First-principles data

compound  case  functional  remark  result
MnP-type NiSi (011) twin boundary with Mo in place of Ni  with 3.01 solute atoms per square nanometre  PBEsol + Landauer transport  the same calculation in r2SCAN missed its lab check on pure metals' clean boundaries; may not be converged  RA_doped − RA_clean 0.55 fΩ m²; resistance–area product (RA) 2.33 fΩ m²; mean electron reflectivity 57.0 %; G/A (Landauer) 0.2450 ×10¹⁵ S/m²
amorphous In-Ga-Zn oxide (In:Ga:Zn = 1:3:2)  O atom (bonded to 1 Ga and 3 Zn; to 1 In, 1 Ga and 2 Zn without the defect; 3.68 Å from the defect) at interstitial H (charge -1; as a hydroxyl; nearest metals Zn at 2.7 Å, Ga at 2.7 Å, Ga at 2.9 Å, In at 2.9 Å and Ga at 3.2 Å)  HSE06 on r²SCAN geometries  such values missed their lab check; a learned potential made the glass; metals trap two of the electrons, and in HSE06 such forms are almost never as stable as charge +1  ¹⁷O C_Q -4.31 MHz